CdHg2SeTe2 (space group P3m1) by DFT (r2SCAN) -> V/N 33.3 Å3/atom
MgAl2 (space group Fd-3m) by DFT (PBEsol) -> V/N 18.5 Å3/atom